Calculated properties

Q: What does RPBE give for cubic cadmium telluride (CdTe) (F4̄3m) ([100] compression with full transverse and shear relaxation)?
A: The true compressive stress (at 12% compressive strain) is 1.97 GPa, the true compressive stress (at 14% compressive strain) is 2.17 GPa, the true compressive stress (at 16% compressive strain) is 2.34 GPa, the true compressive stress (at 18% compressive strain) is 2.48 GPa, the true compressive stress (at 20% compressive strain) is 2.62 GPa and the true compressive stress (at 22% compressive strain) is 2.75 GPa.

Task: estimate the r²SCAN+rVV10 result for a free-standing (101) slab of tetragonal (P42/nmc) HfO₂ with 8 cation layers (H₂O adsorbed on both surfaces at 4 per 45 Å² each, indexed to lattice parameters 3.6, 3.6 and 5.2 Å) (remark: not checked against measurements; it may have no barrier to the lower form; only metastable).
Answer: mean bond length of OH bound to 3 cations (at the surface) 2.34 Å, mean Bader charge of OH bound to 3 cations (at the surface) -0.71 e, mean bond length of H2O bound to 1 cation (at the surface) 2.41 Å and mean Bader charge of H2O bound to 1 cation (at the surface) -0.02 e

Q: What does ωB97M-V/SMD//B3LYP-D4 with no outer waters give for the aqueous conversion of [Sn(SO4)2]²⁻ (distorted pyramidal, with the ion at the apex, singlet, ligand bound by 4 sulfuryl O) to [Sn(SO4)2(H2O)]²⁻ (seesaw, singlet, ligand bound by 3 sulfuryl O) (balanced by liquid water; ligand, in any protonation state: sulfate) (remark: not checked against measurements)?
A: The standard Gibbs energy change at 25 °C is 2.6 kJ/mol.

Task: estimate the hybrid DFT (HSE06) result for an O vacancy in a stack of amorphous Al₂O₃ sandwiched between TiN(001) electrodes (5.4 angstrom from the electrode's outer atomic plane at interface no. 1, inside non-crystalline Al₂O₃, bonding partners 3 Al, 8.6×10¹³ per square centimetre) (remark: one site in one model; includes a wider rearrangement of the stack; a lone defect's would differ; not checked against measurements).
Answer: scavenging energy to move this site's O into the electrode (negative if favourable) (on an inner site of the electrode's N, which is pushed towards the interface or into it) 4.69 eV

Task: estimate the harmonic transition-state theory on RPBE//rev-vdW-DF2 result for the reaction Hf(NH2)CpCl3* → HfCp(NH)Cl3* + H* on Hf/N-terminated HfN(100).
Answer: log10 of the forward rate constant in s⁻¹ (200 °C) 1.8, log10 of the forward rate constant in s⁻¹ (300 °C) 3.6, log10 of the forward rate constant in s⁻¹ (400 °C) 5.0 and log10 of the backward rate constant in s⁻¹ (300 °C, per site at unit coverages) -5.2

Q: What does DFT (r2SCAN) give for a pair made of Si-site Mg and Si-site Ti (Mg_Si–Ti_Si) in 4H-SiC (4H polytype, charge -2, C1 symmetry, local vibrational mode: the 3rd highest of 5, mostly of atoms other than the defect's Mg, in a phonon gap) (remark: its lab check passed, but had no case like this)?
A: The isotope shift of the harmonic wavenumber (²⁶Mg in place of ²⁴Mg at the defect's Mg) is -2.1 cm-1.

Task: estimate the harmonic transition-state theory on r²SCAN+rVV10//rev-vdW-DF2 result for the reaction CH2C(CH2)NC* → CH2CCH2* + CN* on Ni/Si-terminated NiSi(111) (remark: the same calculation in rev-vdW-DF2 missed its lab check on barriers).
Answer: log10 of the backward rate constant in s⁻¹ (300 °C, per site at unit coverages) 1.2

Q: What does r²SCAN on r²SCAN+rVV10 geometries give for one CH4 molecule in a-As₂Se₃ (at the bottleneck of one simulation cell, centered 1.76 Å from the nearest atom of the unperturbed glass, shortest guest–host contact H···As 2.49 Å) (remark: not checked against measurements; a learned potential made the glass; one of the path's saddles is unconfirmed, so the barrier may be too low; a lower path may be missing)?
A: The barrier to permeation (highest point of the easiest path through the glass, relative to the free gas) is 1.39 eV and the barrier to diffusion (highest point of the easiest path through the glass, relative to the lowest site) is 1.16 eV.

Task: estimate the DFT (r2SCAN) result for an O atom (bonded to 3 Ga; 3.18 Å from the defect) at interstitial H (charge -1; as H on metal; nearest metals Ga at 1.5 Å, Ga at 2.5 Å, Ga at 3.0 Å, Ga at 3.1 Å and Ga at 3.3 Å) in amorphous In-Ga oxide (In:Ga = 1:2) (remark: not checked against measurements; a learned potential made the glass; usually not the lowest form at this charge; without the cell's charged background, about 0.2 eV higher per unit of positive charge; with the core hole its sign may differ).
Answer: initial-state O 1s binding-energy shift (relative to its element's mean in the defect-free film) -0.48 eV and initial-state O 1s binding-energy shift (relative to the same atom without the defect) -0.44 eV

Task: estimate the DFT (r2SCAN) result for a Zn atom (bonded to 4 O at 1.90 to 2.09 Å) in amorphous In-Ga-Zn oxide (In:Ga:Zn = 1:1:4) (defect-free, quenched sample 5) (remark: such values missed their lab check; a learned potential made the glass).
Answer: quadrupole coupling C_Q of ⁶⁷Zn 41.9 MHz and field-gradient asymmetry η 0.15

Q: What does r²SCAN molecular dynamics give for the recoil ejection of CuCl from the surface of copper (100) (clean starting surface, added chlorine coverage 1.0 nm⁻²) (kick along the outward normal to the group CuCl as a whole with ligands that it shared with its neighbours, which has 8 Cu-Cu and 3 Cl-Cu bonds to the surface and whose Cu lies 1.67 Å below the highest atom, 1.01 nm² cell at 0 K) (remark: not checked against measurements)?
A: The outward kinetic energy left to the CuCl once it has escaped (estimated after a recoil of 5.193 eV) is 0.25 eV and the outward kinetic energy left to the CuCl once it has escaped (estimated after a recoil of 7.453 eV) is 2.65 eV.

Task: estimate the DD-RSH-CAM result for interstitial Cu in h-BN (P63/mmc) (remark: a lower state may be missing; a charge may not be stable; this method missed its lab check on levels).
Answer: zero phonon line (hole capture at charge 0) 5.36 eV, relaxation energy (hole capture at charge 0) 1.31 eV, mean phonon energy (hole capture at charge 0) 92 meV, classical barrier to nonradiative capture (hole capture at charge 0) 3.14 eV, emission peak if radiative (hole capture at charge 0) 4.05 eV and emission width at 300 K (hole capture at charge 0) 0.84 eV

Q: What does RPBE//rev-vdW-DF2 give for SiHCl₂ on tetragonal WSi₂(112), Si-terminated, precovered with N(CH₃)₂ (4.0 nm⁻²) (A = 1.24 nm²) (remark: the same calculation in rev-vdW-DF2 missed its lab check on clean surfaces; an adsorbed state may be short-lived)?
A: The change in adsorption energy from the clean surface (positive if weaker) is 1.47 eV.

Task: estimate the transition-state theory with Eckart tunneling on ωB97M-V//ωB97X-D3(BJ) result for the gas-phase abstraction Ir(EtCp)(CO)2 + H → Ir(cyclo[C(CH2CH2)CHCHCHCH])(CO)2 + H2 (remark: not checked against measurements).
Answer: log10 of the rate constant in cm³ molecule⁻¹ s⁻¹ (100 °C, high-pressure limit) -16.2, log10 of the rate constant in cm³ molecule⁻¹ s⁻¹ (200 °C, high-pressure limit) -15.1, log10 of the rate constant in cm³ molecule⁻¹ s⁻¹ (300 °C, high-pressure limit) -14.4 and log10 of the rate constant in cm³ molecule⁻¹ s⁻¹ (400 °C, high-pressure limit) -13.8

Q: What does hybrid DFT (HSE06) give for Al on Si's site next to Zr on Si's site in α-quartz SiO2 (P3221) (charge 0, spin 1/2, about C1 symmetry, nucleus: Si with 4 O at 1.60 to 1.62 Å, 5.45 Å from the atom with the most spin) (remark: HSE06, which gave the structure, may spread the hole too far; the isotropic part lacks core polarization)?
A: The isotropic ²⁹Si hyperfine coupling a is 0.61 MHz and the axial ²⁹Si hyperfine coupling b (A∥ = a + 2b) is -0.21 MHz.

Task: estimate the r²SCAN with half a core hole result for an O atom (neighbours In at 2.08 Å (which has 5 O), In at 2.13 Å (6 O), In at 2.27 Å (6 O), In at 2.47 Å (7 O)) in non-crystalline In-Ga oxide of metal composition In:Ga = 2:1 (pristine, quenched model 8, 1 eV broadening, energies calibrated against the measured ZnO peak) (remark: such values missed their lab check; a learned potential made the glass).
Answer: peak energy of the O K-edge absorption (5th of 5 peaks) 546.9 eV